Simulation summary

PBE gives a (10-10) slab of TiNbAlC [P-3m1] (slab thickness = 5.3 Å) a vacuum work function of 4.30 eV.